First-principles data

- gray arsenic: GGA-PBEsol compression modulus 57 GPa; vs experiment: bulk modulus = 63.1 GPa (298 K)